Calculated properties

Compound  Symmetry  Functional  Mean Bader basin volume (Sc) [Å³]  Mean Bader basin volume (Nb) [Å³]  Mean Bader basin volume (Mo) [Å³]
ScNbMo4  No. 216  r²SCAN  10.7  17.5  19.2